Crystal  Space group  System  Functional  Calculated smallest direct gap [eV]
Mg4Al3GaAs4O4  P1  -  HSE06  2.098
Ag2Sc2S3Se  C2  +1% biaxial strain in the (001) plane  HSE06  3.056